## orthorhombic MgSiO$_3$ (space group Ibam), +2.25% shear deformation between [001] and [010]
r2SCAN results
mean nearest-neighbour distance: 1.681 Å
minimum first-shell distance around Si: 1.614 Å
distance from silicon to the furthest atom in its first coordination sphere: 1.635 Å

## tetragonal Mn$_2$PtGe (space group P4/mmm)
HSE12 results
magnetic moment per atom: 2.15 μB/atom

## monoclinic SrGa$_2$O$_4$ (space group P2$_1$), keeping the SrAl$_2$O$_4$ lattice
r2SCAN results
mean nearest-neighbour distance: 1.913 Å
average distance from the Ga site to its 4 nearest neighbors: 1.831 Å

## triclinic Mg$_2$AsP$_7$ (space group P1), -1% (001) biaxial strain
PET-MAD-S 1.6 (machine-learned potential) results
lowest zone-centre optic mode frequency (negative when imaginary): 110.3 cm^-1

## cubic TaRuCoZn (space group F$\bar{4}$3m)
r2SCAN results
a: 6.010 Å
crystallographic density D$_x$: 12.43 g cm⁻³
mean nearest-neighbour distance: 2.603 Å

## tetragonal Y$_2$ZnIn (space group I4/mmm)
PBEsol results
volume per atom: 23.8 Å³ per atom

## CaRu2Zn2B (space group P4/mmm)
PBEsol results
volume per atom: 15.5 Å³ per atom

## trigonal Hf$_2$VSe$_4$Te$_2$ (space group P3m1)
r2SCAN results
magnetic moment per atom: 0.13 μB/atom

## tetragonal Sr$_2$Mn$_2$OSe$_2$F$_2$ (space group I4/mmm)
HSE06 results
a: 4.148 Å
lattice constant c: 19.04 Å
crystallographic density D$_x$: 5.038 g cm⁻³
mean nearest-neighbour distance: 2.426 Å

## orthorhombic Mg$_3$RhGa$_2$ (space group Immm)
MACE-MPA-0 (machine-learned potential) results
remark: doubtful: it relaxed to a cell whose proportions differ from the given one's by over 8%; without LO-TO splitting
ω$_{max}$(Γ): 271 cm^-1

## monoclinic In$_2$Ga$_2$N$_3$As (space group Cm)
PET-OMat-S (machine-learned potential) results
bulk modulus: 89 GPa

## rhombohedral SnGeSi$_8$ (space group R3m)
BLYP results
remark: doubtful: it includes the strain energy of another functional's geometry
formation energy: 0.11 eV atom⁻¹